Compound; Symmetry; Case; Method; Remark; Electron affinity χ [eV]
In5NP2Sb2; R3m; (11-20) surface, 4.2 Å film; HSEsol; doubtful: this k-mesh is coarse for a metal; 3.54
VPt3S3Se5; Cm; 2D form, 2 ML; GAM; doubtful; 5.05
Mo2SeS3; Pm; 2D form, 1L; r²SCAN+D3(BJ); doubtful; 4.44
In2PbF4; I4/mmm; 2D form, 3 ML; rVV10; -; 3.46